Computed values

O_i near the a-ZrO$_{2}$/a-SiO$_{2}$ interface (0.8 Å into the amorphous ZrO2 from interface 1, bonded to 2 O at charge +2, bonded to 3 Zr at charge -2) was studied in HSE06 (remark: one site in one model; a metastable level; the defect moves or rebonds away from this site; its depth differs with its charge; this method missed its lab check), where its +1/0 CTL referenced to the VBM of amorphous ZrO$_{2}$ equals 1.08 eV, its E$_{CBM}$(a-ZrO$_{2}$) − ε(+1/0) equals 3.98 eV, its +1/0 CTL referenced to the VBM of amorphous SiO$_{2}$ equals 1.78 eV and its E$_{CBM}$(a-SiO$_{2}$) − ε(+1/0) equals 5.69 eV.
Within HISS, O-deficient site (V_O) with added N close to the a-ZrO$_{2}$/a-Al$_{2}$O$_{3}$ interface (0.1 Å into the amorphous Al2O3 from interface 1) (remark: one site in one model; a nearby site is lower; a lower state of another sort isn't counted; includes a wider rearrangement of the stack; an unsure charge correction; the same calculation in HSE06 missed its lab check) is found to have a +4/+2 CTL referenced to the VBM of amorphous ZrO$_{2}$ of 1.63 eV.